Calculated properties

Compound & Space group & Case & Theory & Result \\
\hline
BaSr2CaSb2O & I4mm & - & MACE-MPA-0 (machine-learned potential) & frequency of the lowest Γ-point optical mode (negative values denote imaginary frequencies) 50.40 cm^-1 \\
Zr4AlAs & P4/mcc & neutral N interstitial, 24-atom cell & hybrid DFT (HSE06) & density of states N(E) averaged over approximately E$_F$ ± 0.4 eV 0.489 states/eV per atom \\